formula & system & functional & ⁷⁵As nuclear quadrupole coupling constant [MHz] & net spin within the atom's Voronoi cell [electrons] \\
\hline
cubic GaAs & Ga–H complex (Ga$_{\mathrm{As}}$–H$_{\mathrm{i}}$), charge 0, spin 1/2, about Cs symmetry, nucleus: As with 4 Ga at 2.44 to 2.46 Å, 4.11 Å from the atom with the most spin, mean of 2 alike & r2SCAN on HSE06 geometries & 11.5 & 0.038 \\